1. Cs3RbAs4H4 in P1, at 2 GPa: HSE06 calculated E$_g$^dir 1.217 eV
2. MoS3 in Imma, +2% biaxial strain in the (001) plane: PBEsol lowest ω$_{opt}$(Γ) (< 0 if imaginary) -87.94 1/cm